First-principles data

Formula & Space group & Case & Functional & Remark & Result \\
\hline
Ga3Al2PAs4 & P1 & neutral As vacancy (site 1 of 4), 30-atom cell & DFT (r2SCAN) & doubtful: the moment doesn't fit the electron count, so bands are partly filled on this k-mesh & net spin moment of the cell 0.833 μB; largest spin moment on one atom 0.099 μB \\
Al3PAs2 & P6_3mc & Si-for-As substitution (site 1 of 2), 1 in 16 & DFT (r2SCAN) & doubtful: the moment doesn't fit the electron count, so bands are partly filled on this k-mesh & net spin moment of the cell 0.556 μB; largest spin moment on one atom 0.133 μB \\
rock-salt yttrium nitride & - & Ru-for-Y substitution, 25% Ru & DFT-LDA & - & net spin moment of the cell 0.991 μB; largest spin moment on one atom 0.585 μB \\
H2InAsO5 & P-1 & Si substituting for As, 1 in 4 & DFT (r2SCAN) & - & net spin moment of the cell 1 μB; largest spin moment on one atom 0.568 μB \\
BaOsF6 & R-3m & K-for-Ba substitution, 1 in 4 & Hartree-Fock & - & net spin moment of the cell 9 μB; largest spin moment on one atom 1.740 μB \\
Cu3Nb2O8 & P-1 & W substituting for Nb, 1 in 4 & DFT (r2SCAN) & not the ground state & net spin moment of the cell 5 μB; largest spin moment on one atom 0.664 μB \\
BaCrP2O7 & P-1 & neutral Ba interstitial, 44-atom cell & DFT (r2SCAN) & - & net spin moment of the cell 18 μB; largest spin moment on one atom 3.928 μB \\
CsKSeF6 & P312 & neutral K self-interstitial, 27-atom cell & DFT (PBEsol) & - & net spin moment of the cell 1 μB; largest spin moment on one atom 0.168 μB \\
In3AlAs2Sb2 & P1 & neutral missing In atom (site 1 of 3), 32-atom cell & BLYP & doubtful & net spin moment of the cell 0.216 μB; largest spin moment on one atom 0.027 μB \\
In4Ga3P2As5 & R3m & neutral As vacancy (site 4 of 5), 42-atom cell & DFT (PBEsol) & doubtful: the moment doesn't fit the electron count, so bands are partly filled on this k-mesh & net spin moment of the cell 0.678 μB; largest spin moment on one atom 0.064 μB \\
W3MoS4Se2Te2 & P3m1 & neutral missing Mo atom, 48-atom cell & SCAN+rVV10 & doubtful: the moment doesn't fit the electron count, so bands are partly filled on this k-mesh & net spin moment of the cell 1.599 μB; largest spin moment on one atom 0.345 μB \\
scheelite-type hafnium germanate & - & Y-for-Hf substitution, 1 in 4 & MS1 & - & net spin moment of the cell 1 μB; largest spin moment on one atom 0.126 μB \\
RbMgIrCl6 & P312 & neutral F in an interstitial position, 27-atom cell & DFT (r2SCAN) & - & net spin moment of the cell 1 μB; largest spin moment on one atom 0.282 μB \\
chalcopyrite CuGaSe2 & I-42d & Nb substituting for Ga, 1 in 10 & AM05 & - & net spin moment of the cell 1.926 μB; largest spin moment on one atom 1.228 μB \\
ReSi5N8 & P1 & far pair & WC & - & net spin moment of the cell 2 μB; largest spin moment on one atom 0.393 μB \\
Sc2MnTiO6 & R3 & vanadium-for-Ti substitution, 1 in 4 & r²SCAN+rVV10 & - & net spin moment of the cell 21 μB; largest spin moment on one atom 4.199 μB \\
Fe5CoGe6 & P2/m & Sn-for-Ge substitution (next to 2 Co and 4 Fe), 1 in 12 & BEEF-vdW & doubtful: the result may owe much to the strain of another method's geometry & net spin moment of the cell 14.66 μB; largest spin moment on one atom 1.698 μB \\
Ca2CoNi3P4 & P-4m2 & neutral missing Ca atom, 40-atom cell & DFT (r2SCAN) & doubtful & net spin moment of the cell 7.332 μB \\
wurtzite MgSe & P63mc & Ge substituting for Se, 1 in 24 & AM05 & - & net spin moment of the cell 1.997 μB; largest spin moment on one atom 0.564 μB \\
GaAl3BAs5 & R3m & Zn-for-Ga substitution, 1 in 4 & DFT (r2SCAN) & doubtful: the moment doesn't fit the electron count, so bands are partly filled on this k-mesh & net spin moment of the cell 0.556 μB; largest spin moment on one atom 0.044 μB \\
CuV2F12 & - & O-for-F substitution (site 6 of 6) in a sheet, 8.33% O & TASK & - & net spin moment of the cell 2 μB; largest spin moment on one atom 1.105 μB \\
nickel metavanadate & Amm2 & N-for-O substitution (2-fold site), 4.17% N & DFT (PBEsol) & - & net spin moment of the cell 9 μB; largest spin moment on one atom 1.552 μB \\
MoIn2SbO8 & Cmmm & neutral O vacancy (next to 1 In, 1 Mo and 1 Sb), 24-atom cell & DFT (PBEsol) & not the ground state & net spin moment of the cell 0.000 μB; largest spin moment on one atom 0.000 μB \\
copper selenate & Pnma & N-for-O substitution (1-fold site), 1 in 32 & HISS & - & net spin moment of the cell 9 μB; largest spin moment on one atom 0.850 μB \\
BaZnSe2 & P4_2/m & Ga-for-Zn substitution, 1 in 8 & DFT (PBEsol) & doubtful: the moment doesn't fit the electron count, so bands are partly filled on this k-mesh & net spin moment of the cell 0.750 μB; largest spin moment on one atom 0.161 μB \\
LiNbO3-type lithium tantalate & - & Co-for-Li substitution, 1 in 8 & r²SCAN+rVV10 & - & net spin moment of the cell 2 μB; largest spin moment on one atom 2.012 μB \\
CaH2O2 & P-3m1 & neutral missing Ca atom, 45-atom cell & optB88-vdW & - & net spin moment of the cell 2 μB; largest spin moment on one atom 0.181 μB \\
Ga8Te3Se4S & P1 & As-for-Te substitution (site 1 of 3), 1 in 6 & HSE06+D3(BJ) & doubtful & net spin moment of the cell 0.500 μB; largest spin moment on one atom 0.101 μB \\
HfZrTiS6 & - & Cl substituting for S (next to 2 Hf and 1 Zr) in a sheet, 5.56% Cl & DFT (r2SCAN) & - & net spin moment of the cell 1 μB; largest spin moment on one atom 0.248 μB \\
Cd2HgSe3 & R3 & Au-for-Cd substitution (site 1 of 2), 1 in 8 & hybrid DFT (HSE06) & doubtful & net spin moment of the cell 0.000 μB; largest spin moment on one atom 0.000 μB \\
high-temperature barium metasilicate & - & Ga-for-Si substitution, 1 in 8 & r²SCAN+rVV10 & - & net spin moment of the cell 1 μB; largest spin moment on one atom 0.583 μB \\
calcium carbonate & P-1 & neutral missing Ca atom, 30-atom cell & DFT (PBEsol) & - & net spin moment of the cell 2 μB; largest spin moment on one atom 0.158 μB \\